Computed values

CsCu$_4$RbS$_8$V$_2$ in #6; LDA (remark: doubtful: it includes the strain energy of another functional's geometry); energy of mixing from RbCu2VS4 and CsCu2VS4 in the Ama2 structure 1.122 meV/atom